Calculated properties

Formula, Space group, Case, Theory, Remark, Result
FeCoB₂, Pmc2₁, -, AM05, doubtful: it includes the strain energy of another functional's geometry, formation energy -0.48 eV atom⁻¹
SiIBr₂, C2/m, lattice parameters set to GeIBr₂ values, r2SCAN+D3(BJ), -, hole eff. mass (directional harmonic avg.) 1.751 m_0
Ta₂NbWSe₈, Pmm2, "biaxial ε∥ = +4.5%, (010) plane", rev-vdW-DF2, -, calculated band-gap energy 0.00 eV
GaAlBP₃, Cm, -, DFT (r2SCAN), -, formation energy -0.43 eV atom⁻¹